First-principles data

Compound  Symmetry  System  Theory  Remark  Result
4H-silicon carbide  -  Ir_Si center, most stable geometry for each charge state  DFT-HSE06  its two charges lie on unlike sites or axes; not checked against measurements  thermodynamic transition level ε(+1/0) relative to the valence band maximum at a hydrostatic volumetric strain of -1.5% 1.764 eV; thermodynamic transition level ε(+1/0) relative to the valence band maximum at a hydrostatic volumetric strain of +1.5% 1.745 eV; defect level E(+1/0) − Ev, (001) biaxial strain of -2% 1.573 eV; defect level E(+1/0) − Ev, (001) biaxial strain of +2% 1.758 eV; defect level E(+1/0) − Ev in the most stable orientation, uniaxially stressed along [100] to -1% strain 1.666 eV; defect level E(+1/0) − Ev in the most stable orientation, uniaxially stressed along [100] to +1% strain 1.737 eV
diamond cubic Si  Fd-3m  interstitial Re, in its lowest form at each charge  DFT-HSE06  -  thermodynamic transition level ε(+1/0) relative to the valence band maximum at a hydrostatic volumetric strain of -1.5% 0.757 eV; thermodynamic transition level ε(+1/0) relative to the valence band maximum at a hydrostatic volumetric strain of +1.5% 0.790 eV; defect level E(+1/0) − Ev, (001) biaxial strain of -2% 0.630 eV; defect level E(+1/0) − Ev, (001) biaxial strain of +2% 0.619 eV; CTL (+1/0) referenced to the valence band edge at -1% strain, uniaxial loading along [110] 0.691 eV; CTL (+1/0) referenced to the valence band edge at +1% strain, uniaxial loading along [110] 0.739 eV